DFT results

FeCo₁₄Ge [P4/mmm], neutral oxygen interstitial (Oᵢ), 32-atom host supercell / DFT (PBEsol) / density of states within about 0.4 eV of the Fermi level: 1.173 states/eV per atom / spin polarisation near the Fermi level: -41.87 % / net spin moment of the cell: 45.72 μB / largest spin moment on one atom: 2.450 μB
Sr₂SnGe₂ [P4/mbm], neutral germanium on the tin site (GeSn), relative to the pure elements, supercell of 30 atoms / PET-MAD-S 1.6 (machine-learned potential) (remark: doubtful: the cell's symmetry or starting geometry may have kept it from a lower structure) / formation energy: 0.56 eV